First-principles data

chalcopyrite AgInSe2, (110)-oriented surface, 6.4 Å film by rev-vdW-DF2 -> calculated minimum direct band gap 1.309 eV [experiment: bulk AgInSe2 (chalcopyrite, I-42d): band gap 1.24 eV (direct)]
HfNbN2 (C2/m) by PBEsol -> mean density of states in a window of roughly ±0.2 eV centred on EF 0.335 states/eV per atom